First-principles data

The reaction Sn-O-H* + Sn(NMe2)4 → Sn-O-Sn(NMe2)3* + HNMe2 (next cycle's ligand exchange; following O-H* + SnCl4 → O-SnCl3* + HCl and then O-SnCl3* + H2O → O-SnCl2(OH)* + HCl and then O-SnCl2(OH)* + H2O → O-SnCl(OH)2* + HCl and then O-SnCl(OH)2* + H2O → O-Sn(OH)3* + HCl; the grafted Sn is bonded to one O and one OH of the surface) on α-cristobalite SiO2(101) with 4.9 single silanols per nm² (1.63 nm² cell) was studied in RPBE//r²SCAN+rVV10 (remark: r2SCAN+rVV10 missed its lab check on barriers; a barrierless path may exist; the starting surface has a lower form), where its activation energy E$_{a}$ measured from the adsorbed state equals -0.09 eV, its ΔE$_{TS}$ (vs. separated reactants) equals 0.18 eV, its E(TS) − E(adsorbed products) equals 0.76 eV and its overall activation energy (maximum energy increase from any state to any later state, including desorption) equals 0.34 eV.